Crystal & Space group & System & Functional & Reflectance at 589 nm [%] & Refractive index at 589 nm & Extinction coefficient at 589 nm & Refractive index at 193 nm & Extinction coefficient at 193 nm \\
\hline
trigonal HfSnS2Te2 & P-3m1, trigonal & - & DFT-LDA & 24.55 & 2.604 & 0.904 & 1.769 & 2.325 \\
cubic ZnN & F-43m, cubic & keeping the CoN lattice & DFT (PBEsol) & 92.89 & 0.258 & 3.595 & 1.972 & 0.380 \\